DFT results

We ran PBEsol on orthorhombic PbSiGe6 in Amm2 and found that its volume is 24.8 Å³/atom. We ran LDA on cubic BaCl2 in Fm-3m and found that its energy of formation is -2.80 eV/atom. When BaCl2 (Pnma) is measured, the formation enthalpy is -855 kJ/mol (298 K). When the monoclinic AgAsO2(001) surface in C2 (18.9 Å thin film) is calculated with PBE, the electron affinity is 2.79 eV. When the L10 MgIn(110) surface (13.9 Å thin film) is calculated with MACE-MPA-0 (machine-learned potential), the surface energy is 0.51 J/m2. When monoclinic Ca4CTeI2 in C2/m is calculated with PBE, the hole mass (harmonic mean over directions) is 1.895 m_e, the shear modulus (Hill average) is 17.71 GPa, the Young's modulus (Hill average) is 43.48 GPa, the Poisson's ratio (Hill average) is 0.227 and the longitudinal speed of sound in a polycrystal is 3.627 km/s. When the tetragonal ZrSnO4(001) surface in I4_1/amd (6.9 Å thin film) is calculated with LAK, the work function is 6.95 eV. We ran PBE on the trigonal CuInSe2(11-20) surface in P3m1 (8.1 Å thin film) (remark: doubtful: it includes the strain energy of another functional's geometry) and found that its surface energy is 0.21 J/m2. When orthorhombic AgLiS in Cmcm is calculated with PBE+D3(BJ), the calculated smallest direct gap is 2.051 eV. When the (10-11) surface of PtCu in R-3m (4.6 Å film) is calculated with PBE (remark: doubtful: it includes the strain energy of another functional's geometry), the surface energy is 1.94 J/m2. When a neutral germanium monovacancy (site 8 of 9) in monoclinic Ge9Si7 in Pm (32-atom supercell) is calculated with LDA, the calculated gap between filled and empty levels is 0.000 eV. We ran PBEsol on monoclinic InAlGa2As2Sb2 in Pm and found that its volume is 27.0 Å³/atom. When the (11-20) surface of LiBaBi in P-6m2 (4.9 Å film) is calculated with PBE+rVV10L (remark: doubtful), the work function is 2.14 eV.